DFT results

In₆P₅As [Pmm2, orthorhombic], V_{P} (q = 0) defect (site 3 of 3), 24-atom host supercell, chemical potentials taken from the elemental phases by r2SCAN → ΔEf 2.79 eV
RbAuS2 [Cmcm], (100) surface, 5.7 Å film by HSE06 → CBM depth below vacuum 2.52 eV